With PBE0-D3(BJ)//ωB97X-D3(BJ), we obtain for the gas-phase dissociative electron attachment e⁻ + Si(OH)(OEt)2 → Si(OH)(OEt) + OEt⁻ (remark: not checked against measurements) a minimum energy thermochemically required for the reaction at 0 K of 1.30 eV.
With DFT (PBEsol), we obtain for indium phosphide (space group F4̄3m) (under a constant hydrostatic pressure of 8 GPa, in tension along [111], other stresses relaxed, stress and strain counted from the hydrostatic state) a Cauchy stress at 1% tensile strain of 1.14 GPa, a Cauchy stress at 2.5% tensile strain of 2.89 GPa, a Cauchy stress at 5% tensile strain of 5.92 GPa, a Cauchy stress at 7.5% tensile strain of 9.00 GPa, a Cauchy stress at 10% tensile strain of 12.0 GPa and a Cauchy stress at 12.5% tensile strain of 14.9 GPa.